1. GeSb2Se2Te2, freestanding sheet, in-plane ε_xx = ε_yy = +3.6%: PBEsol total energy per atom referenced to zero strain 17.27 meV atom⁻¹, average in-plane stress σ_2D (+ tensile, − compressive) 3.687 N/m
2. Pt2SnS6 (space group P-31m), (0001)-plane biaxial strain: -1%: GW (G0W0@PBE) calculated E_g (direct) 1.880 eV
3. MgCdSSe (space group P3m1), +3.6% uniaxial strain along [11-20], other dimensions held: GLLB-SC hole eff. mass (directional harmonic avg.) 0.562 m₀
4. AlTlPAs (space group P3m1): RPBE (remark: doubtful) G_Hill 25.77 GPa, Young's modulus (Voigt–Reuss–Hill average) 66.21 GPa, elastic stiffness constant C11 85.73 GPa, elastic stiffness constant C12 39.79 GPa, elastic stiffness constant C13 24.72 GPa, elastic stiffness constant C33 111.1 GPa
5. ordered Hf0.5Ti0.5WSi2 (space group Pm), (001)-plane biaxial strain: -0.5%: PBEsol N(E) within ~0.2 eV of E_F 0.361 states/eV per atom, total energy per atom referenced to zero strain 0.920 meV atom⁻¹, mean in-plane normal stress in the tension-positive convention -1.683 GPa
6. B2 caesium bromide: GW (G0W0@LDA) calculated E_g (direct) 6.369 eV [experiment: band gap = 7.3 eV]
7. L12 triiron aluminide, FM: WC net magnetization 1.7 Bohr magnetons per atom [experiment: Fe3Al (Fm-3m): saturation moment per atom = 1.3 μB]
8. GeSi2 (space group P-3m1), -2% biaxial strain in the (0001) plane: GFN1-xTB (tight binding) (remark: doubtful: the gap is so narrow that the bands may be inverted) hole eff. mass (directional harmonic avg.) 0.240 m₀
9. CuNi (space group P-6m2): PBEsol (remark: doubtful) N(E) within ~0.2 eV of E_F 0.834 states/eV per atom
10. ScAlN2 (space group I41/amd): PET-OMAD-S (machine-learned potential) formation energy per atom -1.6 eV/atom
11. gallium monotelluride, freestanding sheet: PBEsol+D3(BJ) lowest optical-branch frequency at the BZ center (negative for an imaginary mode) 40.77 cm-1
12. AgIrCu2 (space group C2/m): PBEsol formation energy per atom 0.2 eV/atom
13. ordered Li0.5Na0.5O (space group P4/mmm): SevenNet-0 (machine-learned potential) lowest optical-branch frequency at the BZ center (negative for an imaginary mode) -151.4 cm-1
14. AlB7N6P2 (space group Pm), 0.5 GPa: PBE+D3(BJ) volume 12 Å³ per atom
15. Al2Mg3O6 (space group R3m), (0001)-plane biaxial strain: -0.8%: PBEsol lattice parameter a 3.123 angstrom, unit cell dimension c 40.63 angstrom, density 3.234 g cm⁻³, average distance from each atom to its closest neighbor 1.915 angstrom, shortest O nearest-neighbour distance 1.803 angstrom, largest O–ligand distance in the first coordination shell 2.025 angstrom
16. SrTl (space group Pm-3m): PBE+D3 N(E) within ~0.2 eV of E_F 0.575 states/eV per atom, average v_F 7.898 10⁵ m/s, G_Hill 14.41 GPa, Young's modulus (Voigt–Reuss–Hill average) 35.83 GPa, elastic stiffness constant C11 33.78 GPa, elastic stiffness constant C12 17.98 GPa